DFT results

| Compound | Case | Functional | Remark | BDE at 0 K [eV] |
|---|---|---|---|---|
| cleavage of the WBr3–Br bond in gas-phase WBr4 | - | PBE0-D3(BJ)//ωB97X-D3(BJ) | not checked against measurements | 3.31 |
| unimolecular gas-phase decomposition of Li(O2CH) to Li + O2CH | - | B2GP-PLYP-D3(BJ)//ωB97X-D3(BJ) | not checked against measurements | 5.43 |
| bond scission in a free ZnCl(NSi2H6) molecule to form ZnCl and NSi2H6 | - | PBE0-D3(BJ)//ωB97X-D3(BJ) | not checked against measurements | 3.71 |
| gas-phase dissociation Zr(NMe2)2(OH)2 → Zr(NMe2)(OH)2 + NMe2 | - | PBE0-D3(BJ)//ωB97X-D3(BJ) | not checked against measurements | 3.53 |
| the gas-phase dissociation AuCl(NH3) → AuCl + NH3 | - | B2GP-PLYP-D3(BJ)//ωB97X-D3(BJ) | not checked against measurements | 2.03 |
| cleavage of the CBr–Br bond in gas-phase CBr2 | - | ωB97M-V//ωB97X-D3(BJ) | not checked against measurements | 2.63 |
| the gas-phase dissociation CHCl2Br → CHClBr + Cl | - | r²SCAN-D4//ωB97X-D3(BJ) | not checked against measurements | 3.00 |
| bond scission in a free Sn(SiH3)4 molecule to form Sn(SiH3)3 and SiH3 | - | PBE0-D3(BJ)//ωB97X-D3(BJ) | not checked against measurements | 2.69 |
| cleavage of the LaH2–H bond in gas-phase LaH3 | - | r²SCAN-D4//ωB97X-D3(BJ) | not checked against measurements | 2.80 |
| gas-phase dissociation Co(CO)(NO)(NCMe) → Co(CO)(NO) + MeCN | NCMe: acetonitrile | ωB97M-V//ωB97X-D3(BJ) | not checked against measurements; spin-contaminated | 1.07 |
| gas-phase dissociation PH2(OEt) → PH2 + OEt | - | B2GP-PLYP-D3(BJ)//ωB97X-D3(BJ) | not checked against measurements; a structure keeps a stray imaginary mode | 3.34 |
| bond scission in a free ZrCl4(OH2) molecule to form ZrCl4 and H2O | - | PBE0-D3(BJ)//ωB97X-D3(BJ) | not checked against measurements | 0.58 |
| cleavage of the CBrI–I bond in gas-phase CBrI2 | - | ωB97M-V//ωB97X-D3(BJ) | not checked against measurements | 1.77 |
| gas-phase dissociation nPrOH → C2H5 + CH2OH | parent molecule: 1-propanol | PBE0-D3(BJ)//ωB97X-D3(BJ) | not checked against measurements | 3.47 |
| gas-phase dissociation Si(vinyl)Cl → SiCl + C2H3 | - | B2GP-PLYP-D3(BJ)//ωB97X-D3(BJ) | not checked against measurements | 3.59 |
| the gas-phase dissociation NH2Cl → NH2 + Cl | - | PBE0-D3(BJ)//ωB97X-D3(BJ) | not checked against measurements | 2.56 |
| the gas-phase dissociation SnF4(py) → SnF3(py) + F | py: pyridine | r²SCAN-D4//ωB97X-D3(BJ) | not checked against measurements | 4.77 |
| gas-phase dissociation HiPr-amd → (CH3)2CHNHC(CH3)NC(CH3)2 + H | parent molecule: N,N'-diisopropylacetamidine | r²SCAN-D4//ωB97X-D3(BJ) | not checked against measurements | 3.41 |
| the gas-phase dissociation ZnH(hmds) → ZnH + hmds | hmds: bis(trimethylsilyl)amido | PBE0-D3(BJ)//ωB97X-D3(BJ) | not checked against measurements | 3.87 |
| cleavage of the GeF–Br bond in gas-phase GeFBr | - | r²SCAN-D4//ωB97X-D3(BJ) | not checked against measurements | 3.71 |
| the gas-phase dissociation BMe2(NH3) → BMe(NH3) + CH3 | - | B2GP-PLYP-D3(BJ)//ωB97X-D3(BJ) | not checked against measurements | 3.66 |
| the gas-phase dissociation HSCH2CH2SH → HSCHCH2SH + H | parent molecule: 1,2-ethanedithiol | r²SCAN-D4//ωB97X-D3(BJ) | not checked against measurements | 3.68 |
| cleavage of the Mo(O)HCl–O bond in gas-phase MoO2HCl | - | B2GP-PLYP-D3(BJ)//ωB97X-D3(BJ) | not checked against measurements | 6.60 |
| gas-phase dissociation Sn(dmamp) → Sn + dmamp | dmamp: 1-dimethylamino-2-methyl-2-propoxo | ωB97M-V//ωB97X-D3(BJ) | not checked against measurements; an atom's spin-orbit lowering may be too small | 3.72 |